DFT results

Within r2SCAN-D4/SMD//B3LYP-D4 with no outer waters, the aqueous conversion of [Y(HO2)2(OH)(H2O)3] (distorted dodecahedral, singlet, ligand bound by 2 O and 2 OH, protonated at coordinated O ×2) to [Y(HO2)2(OH)(H2O)4] (dodecahedral, singlet, ligand bound by 2 O and 1 OH, protonated at O and coordinated O) (balanced by liquid water; ligand, in any protonation state: peroxide) (remark: not checked against measurements) is found to have a standard Gibbs energy difference (products − reactants) at 25 °C of 13.0 kJ mol⁻¹.